First-principles data

1. wurtzite zinc oxide, Li_{Zn}–V_{Zn}, charge -2, spin 1/2, about C1 symmetry, nucleus: Li with 4 O at 1.92 to 1.98 Å, part of the defect, 1.98 Å from the atom with the most spin: PBEsol on HSE06 geometries a_iso(⁷Li) -2.39 MHz, axial component b of the ⁷Li hyperfine tensor (A∥ = A_iso + 2b) 1.81 MHz, C_Q(⁷Li) -0.08 MHz, net spin within the atom's Voronoi cell -0.002 electrons